First-principles data

Crystal & Case & Functional & Remark & Result \\
\hline
P21/c HfO$_{2}$ with 9.38% of the cations replaced by Ga and 9.38% by V & no applied stress, one SQS realization with cell contents Hf$_{26}$Ga$_{3}$V$_{3}$O$_{64}$ & r²SCAN+rVV10 & - & effective coordination number of Ga 4.9; mean bond length of Ga 1.950 Å; effective coordination number of Hf 6.4; mean bond length of Hf 2.110 Å; effective coordination number of V 4.4; mean bond length of V 1.807 Å \\
zinc blende GaN co-doped with 4.17% Sr and 4.17% Zr on the cation sites & no applied stress, one SQS realization with cell contents Ga$_{44}$Sr$_{2}$Zr$_{2}$N$_{48}$ & r²SCAN+rVV10 & - & effective coordination number of Ga 4.0; mean bond length of Ga 1.952 Å; effective coordination number of Zr 4.0; mean bond length of Zr 2.062 Å; effective coordination number of Sr 4.0; mean bond length of Sr 2.344 Å \\
zinc-blende-type GaN alloyed with Cr at a cation fraction of 8.33% & no applied stress, one SQS realization with cell contents Ga$_{44}$Cr$_{4}$N$_{48}$ & r²SCAN+rVV10 & - & effective coordination number of Ga 4.0; mean bond length of Ga 1.945 Å; effective coordination number of Cr 4.0; mean bond length of Cr 1.949 Å; effective coordination number of N 4.0; mean bond length of N 1.945 Å \\
Ga-doped polar orthorhombic Hf$_{0.25}$Zr$_{0.75}$O$_{2}$ (Pca2₁) with Ga on 12.5% of cation sites and charge-compensating vacancies on 3.12% of O sites & no applied stress, one SQS realization with cell contents Zr$_{21}$Hf$_{7}$Ga$_{4}$O$_{62}$ & r²SCAN+rVV10 & the polar phase is strongly distorted & effective coordination number of Ga 5.1; mean bond length of Ga 1.958 Å; effective coordination number of Zr 6.4; mean bond length of Zr 2.131 Å; effective coordination number of Hf 6.3; mean bond length of Hf 2.112 Å \\